* Hg2SeTe (I212121): sX-LDA (remark: doubtful: it includes the strain energy of another functional's geometry) energy relative to the P-4m2 order with 33% unlike pairs -1.557 meV/atom